Calculated properties

Formula	Space group	Case	Functional	Result
SrIr₂Ge₂ (strontium iridium germanide)	#139	(001)-oriented surface, alternate slab termination	r²SCAN+rVV10	surface energy 1.23 J/m2
intermetallic CoPt₄CuAl₂	#123	-	DFT-r2SCAN	largest atomic moment 2.13 μB; magnetisation 0.00 T; size of the spin polarisation at Fermi level 0.0 %; lead of parallel spins over the best other order -22 meV per magnetic atom